[DFT (r2SCAN)] O interstitial in low-density amorphous InGaZnO₄ (5.24 g/cm³), charge -2, as an oxide ion, with O bonded to In at 2.13 Å, In at 2.14 Å, In at 2.18 Å (remark: a learned potential made the glass): highest harmonic wavenumber of the defect's atoms, with the host held = 516 cm-1, Bader charge of that O = -1.29 e
[DFT (r2SCAN)] interstitial F in amorphous In-Ga-Zn oxide (In:Ga:Zn = 4:2:3), charge -1, as a fluoride ion, with F bonded to Zn at 2.08 Å, Zn at 2.19 Å, Zn at 2.29 Å (remark: a learned potential made the glass): highest harmonic wavenumber of the defect's atoms, with the host held = 280 cm-1, Bader charge of that F = -0.81 e
[DFT (r2SCAN)] Cl_O defect in a-In-Ga-Zn-O with a cation ratio of In:Ga:Zn = 10:1:1, charge +1, as a chloride ion, with Cl bonded to Ga at 2.41 Å, In at 2.63 Å, In at 2.77 Å (remark: a learned potential made the glass): highest harmonic wavenumber of the defect's atoms, with the host held = 296 cm-1, Bader charge of that Cl = -0.67 e
[DFT (r2SCAN)] F_O defect in a-In-Ga-Zn-O with a cation ratio of In:Ga:Zn = 2:3:1, charge -1, as a fluoride ion, with two electrons trapped near it, with F bonded to Ga at 1.99 Å, In at 2.21 Å, In at 2.44 Å (remark: a learned potential made the glass): highest harmonic wavenumber of the defect's atoms, with the host held = 354 cm-1, Bader charge of that F = -0.81 e
[DFT (r2SCAN)] O-site F in amorphous In-Ga mixed oxide ([In]:[Ga] = 2:1), charge +1, as a fluoride ion, with F bonded to In at 2.21 Å, In at 2.21 Å, In at 2.43 Å, In at 2.63 Å (remark: a learned potential made the glass): highest harmonic wavenumber of the defect's atoms, with the host held = 370 cm-1, Bader charge of that F = -0.81 e
[DFT (r2SCAN)] F on O's site in amorphous In2O3, charge +1, as a fluoride ion, with F bonded to In at 2.18 Å, In at 2.36 Å, In at 2.38 Å, In at 2.44 Å (remark: a learned potential made the glass): highest harmonic wavenumber of the defect's atoms, with the host held = 336 cm-1, Bader charge of that F = -0.80 e
[DFT (r2SCAN)] F_O defect in a-In-Ga-Zn-O with a cation ratio of In:Ga:Zn = 1:4:1, charge +1, as a fluoride ion, with F bonded to Ga at 2.04 Å, Ga at 2.06 Å, Zn at 2.38 Å (remark: a learned potential made the glass): highest harmonic wavenumber of the defect's atoms, with the host held = 374 cm-1, Bader charge of that F = -0.81 e
[DFT (r2SCAN)] F_i defect in amorphous In-Zn oxide, cation ratio In:Zn = 1:5, fluorine incorporated as fluoride, binding three zinc atoms at 2.04, 2.16 and 2.33 Å, defect charge -1 (remark: a learned potential made the glass): highest harmonic wavenumber of the defect's atoms, with the host held = 360 cm-1, Bader charge of that F = -0.81 e
[DFT (r2SCAN)] F on O's site in amorphous In-Zn oxide (In:Zn = 1:1), charge +1, as a fluoride ion, with F bonded to Zn at 1.98 Å, Zn at 2.02 Å, In at 2.26 Å (remark: a learned potential made the glass): highest harmonic wavenumber of the defect's atoms, with the host held = 388 cm-1, Bader charge of that F = -0.79 e
[DFT (r2SCAN)] interstitial O in amorphous In-Ga oxide (In:Ga = 1:2), charge -2, as an oxide ion, with O bonded to Ga at 1.90 Å, Ga at 2.01 Å, In at 2.15 Å, In at 2.31 Å (remark: a learned potential made the glass): highest harmonic wavenumber of the defect's atoms, with the host held = 618 cm-1, Bader charge of that O = -1.33 e
[DFT (r2SCAN)] O-site Cl in amorphous Ga-Zn mixed oxide ([Ga]:[Zn] = 1:5), charge +1, as a chloride ion, with Cl bonded to Ga at 2.21 Å, Zn at 2.52 Å, Zn at 2.85 Å (remark: a learned potential made the glass): highest harmonic wavenumber of the defect's atoms, with the host held = 308 cm-1, Bader charge of that Cl = -0.63 e
[DFT (r2SCAN)] amorphous indium gallium zinc oxide (In:Ga:Zn = 3:2:1 in atomic ratio) with interstitial oxygen, charge -2, as an oxide ion, with O bonded to Ga at 1.87 Å, Ga at 2.03 Å, In at 2.17 Å, In at 2.53 Å (remark: a learned potential made the glass): highest harmonic wavenumber of the defect's atoms, with the host held = 589 cm-1, Bader charge of that O = -1.32 e
[DFT (r2SCAN)] O-site Cl in amorphous In-Ga mixed oxide ([In]:[Ga] = 1:1), charge +1, as a chloride ion, with Cl bonded to Ga at 2.25 Å, In at 2.61 Å (remark: a learned potential made the glass): highest harmonic wavenumber of the defect's atoms, with the host held = 319 cm-1, Bader charge of that Cl = -0.65 e
[DFT (r2SCAN)] F_O defect in a-In-Ga-Zn-O with a cation ratio of In:Ga:Zn = 2:2:1, fluorine incorporated as fluoride, binding three indium atoms at 2.19, 2.30 and 2.32 Å, defect charge +1 (remark: a learned potential made the glass): highest harmonic wavenumber of the defect's atoms, with the host held = 366 cm-1, Bader charge of that F = -0.81 e
[DFT (r2SCAN)] F_O in a-Ga₂O₃, net charge +1, twofold-coordinated fluoride, F–Ga distances 1.93 and 1.97 Å (remark: a learned potential made the glass): highest harmonic wavenumber of the defect's atoms, with the host held = 443 cm-1, Bader charge of that F = -0.80 e
[DFT (r2SCAN)] O-site F in amorphous In-Ga mixed oxide ([In]:[Ga] = 3:1), charge -1, as a fluoride ion, with two electrons trapped near it, with F bonded to In at 2.24 Å, In at 2.26 Å, In at 2.31 Å (remark: a learned potential made the glass; in a larger cell the conduction band may take its electrons): highest harmonic wavenumber of the defect's atoms, with the host held = 326 cm-1, Bader charge of that F = -0.80 e
[DFT (r2SCAN)] single water molecule incorporated molecularly or as two hydroxyl groups in amorphous indium gallium zinc oxide (In:Ga:Zn = 1:2:1), charge 0, as two hydroxyls, with O bonded to In at 2.12 Å, In at 2.13 Å, and O bonded to Ga at 1.92 Å, Ga at 1.99 Å (remark: a learned potential made the glass): highest harmonic wavenumber of the defect's atoms, with the host held = 3391 cm-1, mean Bader charge of that O = -1.29 e
[DFT (r2SCAN)] O-site F in amorphous In-Zn mixed oxide ([In]:[Zn] = 2:1), fluorine incorporated as fluoride, binding three indium atoms at 2.09, 2.18 and 2.41 Å, defect charge +1 (remark: a learned potential made the glass): highest harmonic wavenumber of the defect's atoms, with the host held = 496 cm-1, Bader charge of that F = -0.81 e
[DFT (r2SCAN)] amorphous indium gallium zinc oxide (In:Ga:Zn = 1:3:2 in atomic ratio) with interstitial chlorine, charge -1, as a chloride ion, with Cl bonded to Ga at 2.40 Å, Zn at 2.68 Å (remark: a learned potential made the glass): highest harmonic wavenumber of the defect's atoms, with the host held = 276 cm-1, Bader charge of that Cl = -0.71 e
[DFT (r2SCAN)] amorphous indium gallium zinc oxide (In:Ga:Zn = 2:1:3 in atomic ratio) with interstitial oxygen, charge -2, as an oxide ion, with O bonded to Ga at 1.86 Å, Zn at 1.91 Å, Zn at 2.01 Å (remark: a learned potential made the glass): highest harmonic wavenumber of the defect's atoms, with the host held = 568 cm-1, Bader charge of that O = -1.32 e
[DFT (r2SCAN)] F_O defect in a-In-Ga-Zn-O with a cation ratio of In:Ga:Zn = 2:1:1, charge -1, as a fluoride ion, with two electrons trapped near it, with F bonded to Ga at 1.91 Å, In at 2.16 Å (remark: a learned potential made the glass; in a larger cell the conduction band may take its electrons): highest harmonic wavenumber of the defect's atoms, with the host held = 422 cm-1, Bader charge of that F = -0.80 e
[DFT (r2SCAN)] O-site F in amorphous Ga-Zn mixed oxide ([Ga]:[Zn] = 5:1), net charge +1, twofold-coordinated fluoride, F–Ga distances 1.89 and 1.93 Å (remark: a learned potential made the glass): highest harmonic wavenumber of the defect's atoms, with the host held = 481 cm-1, Bader charge of that F = -0.79 e
[DFT (r2SCAN)] interstitial F in amorphous In-Ga-Zn oxide (In:Ga:Zn = 3:1:1), charge -1, as a fluoride ion, with F bonded to In at 2.24 Å, In at 2.43 Å, In at 2.49 Å (remark: a learned potential made the glass): highest harmonic wavenumber of the defect's atoms, with the host held = 270 cm-1, Bader charge of that F = -0.82 e
[DFT (r2SCAN)] interstitial F in amorphous In-Ga oxide (In:Ga = 1:5), charge -1, as a fluoride ion, with F bonded to Ga at 2.00 Å, In at 2.22 Å (remark: a learned potential made the glass): highest harmonic wavenumber of the defect's atoms, with the host held = 394 cm-1, Bader charge of that F = -0.80 e